Simulation summary

We ran rev-vdW-DF2 on SiH2Cl adsorbed on Si-terminated tetragonal WSi2(112) precovered with 6.4 Br per nm² (1.24 nm² cell) (remark: the surface itself rearranges; the layer rearranges into a higher form than its reference, and a lower one may exist; the layer has a lower arrangement that the search missed) and found that its shortest Si_ads–Si_surf distance is 2.37 Å, its Si-H bond length of the adsorbed species is 1.49 Å and its Si-Cl bond length of the adsorbed species is 2.08 Å.
We ran rev-vdW-DF2 on SiHI2 adsorbed at Ni/Si-terminated NiSi(111) with 0.6 nm⁻² of pre-adsorbed iPr-dad (1.54 nm² cell, iPr-dad: 1,4-diisopropyl-1,4-diazabutadiene) and found that its shortest Si_ads–Si_surf distance is 2.35 Å, its maximum I–Si bond distance in the adsorbate is 2.50 Å and its Si-H bond length of the adsorbed species is 1.50 Å.